According to r²SCAN+rVV10, Ba-substituted Pbca Hf0.5Zr0.5O2 (antipolar orthorhombic), Ba/(all cations) = 3.12%, compensating O vacancy site fraction = 1.56% (clamped to the polar phase's (111) plane at +1% biaxial strain, in its own lowest orientation, one quasi-random Zr16Hf15BaO63 cell) (remark: not checked against measurements) has an energy relative to the polar Pca21 film of -10.3 meV per formula unit.
At the rev-vdW-DF2 level, the H-transfer step from adsorbed CH3CH2CH2CH2 to the Ir(100) surface, CH3CH2CH2CH2* → CH3CH2CH2CH* + H* shows a C-H distance in the transition state (breaking bond) of 1.52 Å, a magnitude of the transition state's imaginary frequency (rigid slab) of 684 cm-1, a net Bader charge on the adsorbate in the transition state of -0.08 e and a zero-point correction to the forward barrier of -0.08 eV.
At the DD-PBE0 on HSE06 geometries level, a Bi-for-Hf substitution (BiHf) in monoclinic HfO2 (charge 0, spin 1/2, about C1 symmetry, nucleus: Bi with 7 O at 2.12 to 2.41 Å, part of the defect and with the most spin) (remark: this charge is never the stable one; the isotropic part lacks core polarization) shows an isotropic ²⁰⁹Bi hyperfine coupling a of 29749 MHz and an axial ²⁰⁹Bi hyperfine coupling b (A∥ = a + 2b) of 26.0 MHz.
According to binary-encounter-Bethe (BEB) theory on G0W0 levels//ωB97X-D3(BJ), gaseous InMe(SMe) (name: (methanethiolato)(methyl)indium) (remark: not checked against measurements) has an electron energy at the peak of the ionization cross section of 66 eV.